Computed values

| Formula | Symmetry | Case | Theory | Remark | Electron affinity χ [eV] |
|---|---|---|---|---|---|
| CsNaZnS2 | - | (001) film, about 8 Å thick (on the ordered crystal's own axes), with O for the outermost S | HSEsol | - | 1.31 |
| ZnGeO3 | Pnma | (001) surface, 7.5 Å film | LDA | - | 5.66 |
| cubic RhAsS(001) slab | P213 | slab thickness = 8.6 Å | PBEsol | - | 4.90 |
| Zr2TiS3Se3 | - | two-dimensional crystal | r2SCAN | - | 5.49 |
| monoclinic CaBiO2Cl(110) slab | P21/m | slab thickness = 10.2 Å | PBEsol | - | 3.13 |
| tetragonal La2PdO2(100) slab | I4/mmm | slab thickness = 7.9 Å | AM05 | - | 1.83 |
| tetragonal RbClF(001) slab | I4/mmm | slab thickness = 9.2 Å | rSCAN | - | 2.45 |
| trigonal Nb3SBr7 | P3m1 | two-dimensional crystal, 2 layers thick | LDA | doubtful | 6.04 |
| ZrSHBr | - | two-dimensional crystal | LDA | doubtful | 4.91 |
| SnPt2S2Se4 | C2/m | sheet, 1 layer | HSE06+D3 | - | 4.25 |
| orthorhombic SrScAgSeTe2(110) slab | Cmcm | slab thickness = 8.1 Å | HSE06 | - | 3.22 |
| zircon LuVO4(100) slab | - | slab thickness = 3.5 Å | HISS+SOC | - | 3.06 |
| monoclinic KCN(010) slab | Cc | slab thickness = 8.7 Å | HSE06 | - | 0.55 |
| orthorhombic ordered Cd0.4Hg0.6Te(100) slab | Imm2 | slab thickness = 9.2 Å | r2SCAN | - | 4.07 |
| orthorhombic Lu2ZrO5(001) slab | Cmcm | slab thickness = 10.7 Å | r2SCAN | - | 1.11 |
| orthorhombic KSnH(100) slab | Ama2 | slab thickness = 7.0 Å | sX-LDA | - | 1.75 |
| In2SbBi | I-42d | (110) surface, 7.0 Å film | PBEsol | - | 4.34 |
| Ca3SnSe4 | - | (110) film, about 12 Å thick ({100} on the underlying cubic axes) | r2SCAN | - | 2.46 |
| monoclinic InGaAsSb(010) slab | Cm | slab thickness = 6.5 Å | PBEsol | - | 4.65 |
| TlHBr2 | - | slab cut parallel to the (100) plane, around 7 Å in thickness, indices relative to the ordered structure's axes | WC | - | 3.33 |
| trigonal Li2PdI6 | P-31m | two-dimensional crystal, thickness 1 layer | HSE06+D3 | - | 5.17 |
| orthorhombic TeSe(001) slab | P212121 | slab thickness = 16.8 Å | LDA | - | 4.39 |
| tetragonal KNaCdSnS4(100) slab | I-4 | slab thickness = 13.9 Å | SCAN+rVV10 | - | 3.93 |
| monoclinic Mg3MoN4(110) slab | C2/m | slab thickness = 11.2 Å | AM05 | - | 2.33 |